DFT results

NiPt3O8 (P-3m1) by rev-vdW-DF2 => hole effective mass (harmonic mean over directions) 2.427 m_e, highest Gamma-point phonon wavenumber of the calculated cell 591.5 cm^-1, alloy formation enthalpy from the P-3m1 parent compounds NiO2 and PtO2 15.59 meV per atom
BaCoGa6 (P4/mmm), point defect Zn_Ga (next to 5 Ga), 16.7% Zn by vdW-DF-cx => electronic density of states near the Fermi level (within about 0.4 eV) 0.568 states/eV per atom
rock-salt InAs (Fm-3m), Nb substituting for In, 1 in 16 by r²SCAN (remark: doubtful) => substitution energy -0.33 eV
Au2SbF8 (C2/m), sheet, 2 layers by rev-vdW-DF2 (remark: doubtful) => E_vac − EF 8.14 eV
Th3P4 (I-43d), point defect Si_P, 1 in 16 by r²SCAN => theoretical energy separation between the highest filled and lowest empty states 0.000 eV
CuAg3Cd2Ge2S4Se4 (C2) by HSE06 => alloy formation enthalpy from the Fmm2 parent compounds Cu2CdGeS2Se2 and Ag2CdGeS2Se2 6.014 meV per atom
TbNi2B2C(100) slab (I4/mmm), 3.5 Å film by HSE06 => magnetic moment 0.99 μ_B/atom
Ag2SO3 (P21/c), (001) surface, 9.4 Å film by r2SCAN+D4 => VBM depth below vacuum 6.22 eV
InSiTe3 (P-31m), Fe substituting for In, 1 in 6 by HSE06 (remark: doubtful: it includes the strain energy of another functional's geometry) => substitution energy 0.79 eV
Ag4Cu(001) slab (C2/m), 11.4 Å film by HSE06 (remark: doubtful: it includes the strain energy of another functional's geometry) => surface energy γ 0.89 J m⁻²
CsKSeF6 (P312), neutral Cs interstitial, 27-atom cell, from the pure elements by AM05 => energy of formation -1.06 eV
ordered NbW0.2Mo0.8(101) slab (P4/mmm), 6.3 Å film by HSE06 => theoretical band-gap energy 0.00 eV
Zr4N (Cmce), (110) surface, 8.4 Å film by PBEsol => electronic density of states near the Fermi level (within about 0.2 eV) 1.131 states/eV per atom
Pt4Pd3(010) slab (Immm), 5.9 Å film by HSE06 => theoretical band-gap energy 0.00 eV
Mo3RuCo2Si3(11-20) slab (P3m1), 3.9 Å film by r2SCAN+rVV10 => electronic density of states near the Fermi level (within about 0.2 eV) 0.880 states/eV per atom
Hf5Pd3(110) slab (P4/mmm), 4.6 Å film by r²SCAN => E_vac − EF 3.91 eV